Computed values

CH$_{3}$CH$_{2}$OH* on Ru(0001) at an acac precoverage of 2.5 nm⁻², 1.59 nm² cell, acac: acetylacetonate | rev-vdW-DF2 | d(O_ads–Ru_surf), shortest 2.23 angstrom | largest C-H bond length inside the adsorbate 1.12 angstrom | r(C–C) within the adsorbate 1.50 angstrom | length of the C–O bond in the adsorbed state 1.45 angstrom | length of the O–H bond in the adsorbed state 1.00 angstrom